## α-cristobalite SiO2 (101) with silanol number αOH = 4.9 nm⁻² (single silanols), surface O atom (bonded to H and Si, and to Al of the adsorbate; donating an H bond to O; 0.1 Å below the adsorbate-free surface's top heavy atom) beside the adsorbed product of the step O-H* + AlCl3 → O-AlCl2* + HCl, surface coverage 0.61 nm⁻²
r2SCAN on r2SCAN+rVV10 geometries results
remark: the product may have lower forms
Bader charge on O in the ground state: -1.53 e
Q_Bader of O (final state, incl. core-hole charge): -0.93 e

## α-Al2O3 (space group R-3c), S on O's site, charge 0, atom: O with 4 Al at 1.80 to 2.04 Å, 3.8 Å from the defect
r2SCAN results
ground-state Bader charge of O: -1.68 e
change in O Bader charge relative to the perfect crystal: -0.01 e

## hydroxylated monoclinic HfO2(-111), with 2.3 terminal OH and 2.3 bridging OH per nm², surface O atom (bonded to 3 Hf, and to Hf of the adsorbate; 1.0 Å below the adsorbate-free surface's top heavy atom) beside the adsorbed product of the step (O)2Hf(C5H5)(NMe2)* + H2O → (O)2Hf(C5H5)(OH)* + HNMe2 (earlier: HfCp(NMe2)3 binds at O-H and loses NMe2 as HNMe2, then the grafted group loses NMe2 as HNMe2 to another O-H), coverage 0.76 per nm²
r2SCAN on r2SCAN+rVV10 geometries results
remark: the product may have lower forms
Bader charge on O in the ground state: -1.35 e
Q_Bader of O (final state, incl. core-hole charge): -0.82 e